Relaxed structures from a DFT study of a Ga vacancy near the interface of Al2SiO5 on GaN(0001)

They can include metastable forms and reference structures, such as a clean host or a free molecule. Learned potentials proposed many of the starting structures, and made any amorphous part.

A periodic cell (Al60Ga149H8N150O152Si30, charge -1, net moment 2 μB), relaxed in HSE06:
549
Lattice="11.037 11.47 0 -11.92 11.47 0 0.5053 -0.5656 23.5528" pbc="T T T"
N 7.239 8.604 0.042
N -10.485 10.139 0.049
N 0.995 10.137 0.048
N -8.334 12.395 0.034
N 3.146 12.397 0.035
N 0.467 1.665 0.064
N 2.695 3.963 0.091
N -3.405 5.554 0.086
N -1.197 7.848 0.074
N -4.243 8.604 0.056
N -2.097 10.871 0.083
N 9.381 10.874 0.077
N 0.029 13.134 0.066
N 2.255 15.435 0.099
N -3.841 17.022 0.07
N -1.635 19.318 0.068
Ga 3.638 7.537 0.534
Ga -3.46 12.198 0.498
Ga 8.017 12.196 0.498
Ga -6.536 12.965 0.496
Ga 4.944 12.965 0.499
Ga -4.345 15.202 0.539
Ga 3.194 19.007 0.545
Ga 1.418 5.298 0.63
Ga -1.606 6.007 0.622
Ga -4.786 6.825 0.634
Ga -5.631 9.834 0.569
Ga 5.85 9.834 0.556
Ga -8.662 10.558 0.602
Ga 2.819 10.558 0.594
Ga 7.131 15.203 0.552
Ga -7.411 15.985 0.579
Ga 4.067 15.986 0.59
Ga 0.979 16.77 0.641
Ga -2.045 17.478 0.618
Ga -5.222 18.294 0.619
Ga -0.794 3.004 0.651
Ga 0.586 8.334 0.661
Ga -2.544 9.083 0.731
Ga -11.813 11.382 0.723
Ga -0.331 11.381 0.724
Ga -9.678 13.662 0.693
Ga 1.803 13.663 0.699
Ga -1.233 14.473 0.651
Ga 0.144 19.803 0.665
Ga -2.983 20.554 0.722
N -3.879 3.741 2.518
N -7.862 7.563 2.539
N 3.618 7.564 2.526
N -5.631 9.882 2.533
N 5.85 9.886 2.513
N -3.448 12.159 2.479
N 8.031 12.161 2.478
N -6.522 12.913 2.474
N 4.957 12.917 2.478
N -4.317 15.207 2.5
N -7.407 15.967 2.546
N -0.788 2.981 2.595
N 1.426 5.296 2.576
N -1.652 6.041 2.577
N -4.756 6.811 2.588
N 0.562 8.335 2.591
N -2.531 9.101 2.644
N -8.72 10.62 2.561
N 2.758 10.621 2.552
N -11.823 11.381 2.637
N -0.343 11.379 2.639
N -9.627 13.662 2.614
N 1.853 13.663 2.62
N -1.228 14.45 2.593
N 4.07 15.97 2.558
N 0.988 16.767 2.588
N -2.089 17.512 2.565
N -5.192 18.282 2.567
N 0.121 19.805 2.594
N -2.968 20.573 2.631
Ga -2.567 2.468 3.177
Ga 2.75 3.999 3.186
Ga -0.334 4.768 3.219
Ga -3.433 5.526 3.187
Ga -6.533 6.29 3.178
Ga 4.955 6.291 3.158
Ga 1.886 7.062 3.226
Ga -1.202 7.818 3.238
Ga -4.322 8.594 3.21
Ga 7.158 8.597 3.197
Ga -7.398 9.342 3.183
Ga 4.086 9.345 3.166
Ga -10.475 10.117 3.242
Ga 1.008 10.116 3.241
Ga -2.127 10.9 3.229
Ga 9.351 10.897 3.229
Ga -5.203 11.659 3.171
Ga 6.276 11.657 3.17
Ga -8.273 12.398 3.201
Ga 3.206 12.395 3.2
Ga -3.008 13.94 3.175
Ga -6.079 14.697 3.151
Ga 5.393 14.699 3.166
Ga 2.31 15.469 3.201
Ga -0.778 16.24 3.219
Ga -3.871 16.994 3.175
Ga 1.442 18.534 3.24
Ga -1.649 19.287 3.238
Ga 0.53 1.702 3.255
Ga 0.088 13.172 3.254
N -2.551 2.467 5.131
N 2.743 3.993 5.139
N -3.429 5.526 5.143
N -6.531 6.293 5.135
N 4.961 6.293 5.112
N 7.159 8.61 5.127
N -7.405 9.354 5.145
N 4.081 9.357 5.122
N -5.197 11.654 5.131
N 6.282 11.657 5.128
N -2.991 13.931 5.127
N -6.076 14.698 5.102
N 5.395 14.702 5.123
N -3.862 16.983 5.11
N 0.542 1.699 5.197
N -0.33 4.761 5.163
N 1.872 7.059 5.165
N -1.205 7.83 5.182
N -4.32 8.596 5.16
N -10.488 10.123 5.186
N 0.996 10.119 5.187
N -2.11 10.891 5.172
N 9.368 10.894 5.169
N -8.285 12.406 5.158
N 3.195 12.4 5.156
N 0.101 13.164 5.196
N 2.306 15.46 5.156
N -0.772 16.229 5.159
N 1.429 18.535 5.182
N -1.653 19.299 5.178
Ga 4.524 4.525 5.72
Ga 3.666 7.56 5.747
Ga 0.095 -0.088 5.832
Ga 2.316 2.218 5.815
Ga -0.788 2.979 5.79
Ga -3.878 3.737 5.767
Ga 1.44 5.274 5.795
Ga -1.658 6.037 5.778
Ga -4.769 6.802 5.769
Ga 6.731 6.808 5.795
Ga -7.836 7.571 5.799
Ga 0.567 8.337 5.832
Ga -2.551 9.101 5.795
Ga 8.915 9.098 5.805
Ga -5.648 9.871 5.79
Ga 5.838 9.863 5.787
Ga -8.722 10.624 5.823
Ga 2.768 10.614 5.822
Ga -0.34 11.379 5.83
Ga -3.434 12.163 5.795
Ga 8.044 12.16 5.794
Ga -6.522 12.934 5.781
Ga 4.956 12.924 5.779
Ga 1.874 13.678 5.811
Ga -1.23 14.449 5.787
Ga -4.317 15.215 5.761
Ga 4.072 15.98 5.773
Ga 0.99 16.742 5.797
Ga -2.111 17.505 5.785
Ga 0.109 19.813 5.83
N 4.442 4.285 7.633
N 6.824 6.836 7.645
N -0.783 2.981 7.739
N -3.877 3.736 7.719
N 1.429 5.276 7.745
N -1.651 6.039 7.719
N -4.774 6.8 7.719
N -7.833 7.567 7.743
N 3.475 7.73 7.652
N -2.552 9.098 7.746
N 8.944 9.118 7.748
N -5.653 9.87 7.743
N 5.834 9.877 7.737
N -3.421 12.159 7.743
N 8.057 12.166 7.741
N -6.531 12.93 7.727
N 4.946 12.935 7.725
N -1.216 14.443 7.735
N -4.307 15.201 7.71
N 4.066 15.982 7.725
N 1.005 16.744 7.742
N -2.065 17.497 7.719
N 0.094 -0.088 7.794
N 2.301 2.207 7.783
N 0.563 8.355 7.784
N -8.73 10.621 7.786
N 2.755 10.622 7.785
N -0.349 11.373 7.793
N 1.867 13.676 7.778
N 0.128 19.831 7.779
Ga -3.429 5.535 8.307
Ga 7.143 8.533 8.347
Ga -5.2 11.667 8.347
Ga 6.281 11.662 8.345
Ga -3.903 17.036 8.29
Ga 0.521 1.697 8.396
Ga -2.544 2.475 8.374
Ga 2.719 4.014 8.433
Ga -0.333 4.761 8.363
Ga -6.536 6.283 8.397
Ga 1.87 7.036 8.434
Ga -1.212 7.826 8.36
Ga -4.326 8.583 8.361
Ga -7.411 9.332 8.426
Ga -2.127 10.872 8.421
Ga 9.35 10.87 8.422
Ga -8.276 12.401 8.41
Ga 3.204 12.398 8.407
Ga 0.085 13.167 8.39
Ga -2.98 13.953 8.371
Ga -6.055 14.72 8.386
Ga 5.383 14.717 8.362
Ga 2.314 15.475 8.389
Ga -0.764 16.231 8.354
Ga 1.444 18.53 8.386
Ga -1.659 19.292 8.35
Ga 4.108 9.351 8.46
Ga -10.491 10.139 8.47
Ga 0.999 10.136 8.468
N -3.408 5.546 10.233
N -3.852 17.012 10.22
N -2.532 2.494 10.335
N -0.314 4.757 10.314
N 1.875 7.057 10.347
N -1.186 7.814 10.292
N -4.339 8.57 10.301
N 7.141 8.562 10.295
N -5.211 11.695 10.272
N 6.268 11.696 10.269
N -2.972 13.963 10.332
N -6.107 14.727 10.315
N 5.372 14.734 10.309
N -0.752 16.224 10.305
N 1.452 18.525 10.32
N -1.615 19.278 10.29
N 0.497 1.69 10.359
N 2.72 3.993 10.377
N -6.541 6.258 10.356
N -7.411 9.3 10.38
N 4.068 9.303 10.393
N -2.171 10.863 10.399
N 9.305 10.863 10.399
N -8.283 12.385 10.38
N 3.197 12.392 10.375
N 0.063 13.165 10.355
N 2.298 15.475 10.358
N 4.888 6.249 10.495
N -10.504 10.17 10.486
N 0.976 10.176 10.478
Ga 6.645 6.749 10.827
Ga -4.328 15.277 10.849
Ga -2.109 17.507 10.832
Ga 2.282 2.197 10.893
Ga -3.882 3.792 10.852
Ga -1.651 6.041 10.851
Ga -4.762 6.778 10.882
Ga 0.566 8.331 10.942
Ga -5.638 9.886 10.897
Ga 5.852 9.866 10.899
Ga -6.519 12.942 10.941
Ga 4.962 12.932 10.936
Ga 1.846 13.675 10.883
Ga 0.128 19.79 10.938
Ga -0.78 3.006 10.976
Ga 4.496 4.535 11.034
Ga 1.432 5.304 10.981
Ga -2.571 9.023 10.995
Ga 8.894 9.007 10.986
Ga -0.434 11.409 11.038
Ga 11.035 11.404 11.043
Ga -3.482 12.193 10.956
Ga 7.995 12.183 10.956
Ga -1.222 14.48 10.969
Ga 4.055 15.975 11.037
Ga 0.986 16.771 10.95
Ga -7.845 7.522 11.104
Ga 3.653 7.496 11.14
Ga -8.67 10.594 11.109
Ga 2.817 10.592 11.105
H -2.442 8.681 12.486
H -2.845 20.176 12.48
O -5.484 10.33 12.614
O 6.001 10.353 12.61
O -3.912 3.831 12.702
O -1.692 5.669 12.697
O -4.633 6.41 12.669
O 1.792 13.558 12.748
O -4.343 15.301 12.699
O -2.112 17.146 12.686
O -5.004 17.912 12.655
O 2.224 2.069 12.753
O 0.852 8.211 12.75
O -3.58 12.555 12.829
O 7.899 12.563 12.828
O -6.466 13.291 12.805
O 5.007 13.295 12.799
O 0.517 19.657 12.753
O -0.401 0.379 12.9
O -0.377 3.16 12.886
O 4.114 4.13 12.942
O 1.175 5.459 12.882
O -8.194 10.466 12.883
O 3.285 10.513 12.88
O -0.839 11.849 12.895
O -0.81 14.63 12.879
O 3.714 15.635 12.91
O 0.748 16.925 12.856
O 3.122 18.549 12.884
O 3.494 7.179 12.959
Al -4.809 13.742 13.411
Al 6.664 13.734 13.414
Al 0.608 1.775 13.515
Al -0.349 4.833 13.491
Al -3.29 5.43 13.499
Al 0.17 13.248 13.509
Al -0.777 16.306 13.476
Al -3.712 16.914 13.482
Al -8.06 13.727 13.604
Al 3.419 13.709 13.602
Al 2.142 6.637 13.84
Al 1.709 18.129 13.778
Al -2.421 11.654 13.876
Al 9.055 11.661 13.876
O -3.348 10.095 14.009
O 8.142 10.099 14.004
Si -5.032 10.075 14.097
Si 6.456 10.077 14.09
Al 6.372 7.043 14.239
Si 0.527 8.831 14.191
Si 0.111 20.289 14.182
Al -5.122 7.044 14.27
Si -8.615 10.812 14.379
Si 2.862 10.815 14.382
Si 3.837 16.239 14.437
Si 4.273 4.755 14.455
O -0.996 8.93 14.54
O -10.143 10.201 14.453
O 1.341 10.196 14.456
O -1.421 20.35 14.486
O -3.349 7.039 14.606
O -5.532 8.645 14.626
O 5.966 8.645 14.616
O -3.78 18.506 14.635
O -8.464 12.379 14.658
O 3.001 12.385 14.676
O 5.551 5.612 14.803
Al 8.833 8.637 14.842
O 5.119 17.074 14.829
O -2.728 4.489 14.879
Al -2.656 8.64 14.852
O -3.153 15.956 14.859
O 2.947 5.493 15.127
O 1.124 7.539 15.082
O -4.8 13.865 15.089
O 6.667 13.873 15.087
O 3.655 14.729 15.129
O 2.513 16.985 15.095
O 0.719 19.007 15.073
O 0.773 1.716 15.189
O -5.445 11.176 15.169
O 6.042 11.179 15.165
O 0.33 13.181 15.184
O -7.812 14.718 15.162
O -0.294 5.248 15.27
O -0.721 16.721 15.258
O -2.205 12.217 15.457
O 9.267 12.235 15.456
O -7.927 10.289 15.838
O 3.557 10.293 15.838
Si -1.72 4.762 16.031
Si -2.151 16.232 16.014
Al 0.09 6.761 16.444
O -2.898 9.215 16.427
O 8.627 9.254 16.41
Al -0.336 18.227 16.424
Al 1.08 0.844 16.58
Al 5.17 11.093 16.642
Al 0.633 12.295 16.569
Si -5.239 13.904 16.581
Si 6.232 13.907 16.581
Al -6.309 11.088 16.652
Al -8.263 13.857 16.747
Al 3.192 13.862 16.726
O 4.869 12.986 16.839
O -1.817 14.838 16.834
O -1.386 3.377 16.859
O -10.703 10.596 16.889
O 0.776 10.582 16.886
O -6.596 12.977 16.852
O 1.327 14.98 16.943
O 1.749 3.51 16.975
Al 2.765 5.026 16.977
O -1.785 6.117 16.96
Al -2.424 12.839 16.996
Al 9.044 12.821 17.007
Al 2.336 16.508 16.953
O -2.215 17.577 16.955
O -5.335 15.352 17.228
O 6.151 15.354 17.233
O -9.218 12.456 17.31
O 2.251 12.454 17.309
O 1.462 6.184 17.422
O -0.314 8.153 17.422
Al -8.822 10.639 17.386
Al 2.661 10.641 17.387
O 1.027 17.651 17.413
O -0.748 19.625 17.39
O -4.13 13.09 17.538
O 7.336 13.085 17.538
Al 0.215 3.245 17.699
O 3.89 6.599 17.708
Al -0.21 14.712 17.67
O 3.555 15.346 17.742
O 3.452 18.077 17.698
O 3.991 3.867 17.767
O -4.769 6.773 17.76
O 6.711 6.766 17.76
Si -3.339 9.7 17.842
Si 8.15 9.699 17.826
O -4.948 10.137 17.781
O 6.539 10.128 17.77
O -0.178 1.392 17.878
O -0.617 12.861 17.866
Si 0.403 9.428 17.979
Si -0.043 20.898 17.967
Al -3.047 6.738 18.235
O -9.451 9.053 18.188
O 2.033 9.055 18.193
O -7.27 10.795 18.213
O 4.218 10.799 18.207
O -2.55 11.183 18.232
O 8.927 11.19 18.231
Al -3.483 18.196 18.223
Al 1.971 18.79 18.448
Si -6.163 6.89 18.537
Si 5.317 6.886 18.536
Al 2.413 7.321 18.452
Al -6.374 15.541 18.605
Al 5.101 15.543 18.6
O -3.035 8.445 18.831
O 8.455 8.437 18.805
O -0.6 15.568 19.127
O -0.168 4.101 19.159
Al -6.044 10.053 19.222
Al 5.443 10.051 19.213
O -0.221 10.21 19.209
Al -1.167 11.626 19.244
Al 10.31 11.621 19.248
O -0.675 21.667 19.202
O -2.643 5.316 19.279
O -6.515 8.297 19.284
O 4.965 8.296 19.279
O -3.076 16.777 19.27
Al -4.375 13.199 19.398
Al 7.093 13.203 19.397
O -2.32 2.549 19.465
O -2.748 14.013 19.46
O 5.368 5.573 19.561
O -5.72 14.282 19.648
O 4.922 17.045 19.559
Si -1.716 4.092 19.666
O 5.748 14.286 19.65
Si -2.14 15.557 19.651
O -4.824 11.554 19.985
O 6.655 11.554 19.978
O 2.065 6.96 20.057
O 1.633 18.428 20.053
O -0.792 0.904 20.899
O -1.227 12.374 20.897
O -6.129 10.017 21.081
O 5.351 10.016 21.073
O 1.417 2.57 21.32
O -1.35 3.817 21.293
O 2.32 4.728 21.321
O -2.089 7.304 21.318
O 8.033 9.841 21.342
O -10.18 11.097 21.313
O 1.304 11.096 21.316
O -4.248 13.458 21.346
O 7.22 13.455 21.35
O 0.982 14.039 21.325
O -1.77 15.286 21.278
O 1.885 16.196 21.325
O -2.522 18.774 21.307
O -5.13 7.489 21.36
O 6.353 7.488 21.35
O -8.553 9.043 21.376
O 2.924 9.038 21.373
O -3.445 9.842 21.354
O -7.311 14.1 21.417
O 4.167 14.089 21.427
Al -2.043 2.146 21.533
Al -5.821 5.872 21.521
Al 5.662 5.87 21.514
O 0.289 6.03 21.485
Si 2.411 6.357 21.503
O 4.046 6.678 21.509
Al -6.874 8.433 21.543
Al 4.606 8.433 21.533
O 0.231 8.648 21.467
Si -4.725 10.793 21.484
Si 6.754 10.793 21.477
Al -2.474 13.618 21.527
Si -5.677 14.407 21.515
Si 5.797 14.407 21.522
O -5.225 15.95 21.504
O 6.246 15.95 21.51
O -0.137 17.502 21.486
Si 1.966 17.827 21.504
O 3.602 18.15 21.516
O -0.205 20.118 21.462
Al 0.462 4.235 21.59
Al 0.031 15.704 21.602
Al -3.553 8.13 21.71
Al 7.93 8.128 21.7
Al 0.829 0.993 21.763
Al 3.048 3.21 21.801
Si -9.959 9.593 21.83
Si 1.519 9.59 21.828
Al 0.392 12.461 21.764
Al 2.61 14.678 21.81
Si -0.604 7.317 21.873
Si -1.04 18.788 21.869
H -2.939 5.002 22.621
H -1.586 10.225 22.62
H 9.892 10.232 22.613
H -7.882 11.828 22.569
H 3.599 11.837 22.57
H -3.372 16.471 22.605
N 6.737 11.128 23.247
N -4.742 11.127 23.254
N -2.012 1.934 23.43
N 2.313 6.525 23.374
N -2.447 13.402 23.424
N -5.605 14.159 23.415
N 5.873 14.162 23.424
N 1.872 17.995 23.38
N 0.21 4.172 23.524
N -6.007 5.717 23.541
N 5.473 5.715 23.53
N -6.85 8.741 23.505
N 4.63 8.741 23.494
N -0.226 15.642 23.527
